{"formula": "CsHO", "sg": "#36", "case": "(001)-plane biaxial strain: +3%", "xc": "MACE-MPA-0 (machine-learned potential)", "volume [Å³ per atom]": 21.1}